Simulation summary

PBE+D4 predicts that the (11-20) surface plane of hexagonal AuNaTe in No. 194 (7.1 Å thick film) (remark: doubtful: it includes the strain energy of another functional's geometry) has an E_surf of 0.4 J/m². GGA-PBE gives the (010) surface plane of monoclinic ordered Cs0.8Rb0.2F in No. 12 (6.4 Å thick film) an E_vac − E_CBM of 1.1 eV. PET-OMAD-S+D3(BJ) (machine-learned potential) predicts that a neutral O vacancy (V_O) (2-fold site) in orthorhombic Au2O3 in No. 43 (in the gold-rich limit, using a cell of 30 atoms) has a formation energy of 1.0 eV. GGA-PBEsol gives the (11-20) surface of 2H-SiC in P63mc (7.7 Å film, hydrogen-capped) an E_vac − E_CBM of 2.3 eV. MACE-MPA-0 (machine-learned potential) gives SnGeO4 in Cmmm an incompressibility of 190 GPa. GGA-PBEsol predicts that the (110) surface plane of chalcopyrite TlCuSe2 (8.3 Å thick film) has a computed lowest direct band-gap energy E_dir of 0.190 eV. GGA-PBEsol predicts that the (11-20) surface plane of rhombohedral TaTiC2 in No. 166 (7.7 Å thick film) has a work function of 4.0 eV. optB88-vdW predicts that Co2Os in C2/c (remark: doubtful: it includes the strain energy of another functional's geometry) has a mixing energy relative to Os and Co in the P63/mmc structure of 49.08 meV/atom. GGA-PBE predicts that rhombohedral ZnCd3Te3Se in No. 160 has a density ρ of 5.455 g/cm³, a nearest-neighbor distance averaged over all atoms of 2.667 Å, a lattice parameter a of 9.076 Å, a c-axis lattice parameter of 11.07 Å, an average distance between Te and its 4 nearest neighbours of 2.811 Å and an average distance between Se and its 4 nearest neighbours of 2.678 Å. vdW-DF-C09 gives the (11-20) surface plane of trigonal InBPAs in No. 156 (5.6 Å thick film) an ionization potential (IP) of 5.0 eV. GGA-PBE gives Pb incorporated on the In sublattice (Pb_In) (site 4 of 4) in trigonal GaIn2N3 in No. 156 (8.33% Pb doping) a lattice parameter a of 3.470 Å, a c-axis lattice parameter of 17.06 Å, a ⟨dNN⟩ (dopant site, 4-fold coordination) of 2.236 Å and an atomic volume change ΔΩ/Ω0 of 1.169 %. GGA-PBE gives tetragonal NiCuSrAs2 in No. 119 an average DOS within approximately ±0.2 eV of the Fermi level of 0.390 states/eV per atom. LDA gives the (100) surface plane of tetragonal PdSi in No. 129 (13.6 Å thick film) a work function of 5.0 eV. GGA-PBE predicts that Ga2Al2NAsP2 in Cm has a ΔHf of -0.5 eV per atom. SevenNet-0+D3(BJ) (machine-learned potential) predicts that an atomically thin sheet of monoclinic ordered Sb2Se1.5Te1.5 in No. 6 (1-layer-thick film) has an energy of cleavage of 0.5 J/m². GGA-PBE gives the (110) surface plane of zinc-blende BP in No. 216 (14.4 Å thick film) an E_vac − E_CBM of 5.2 eV.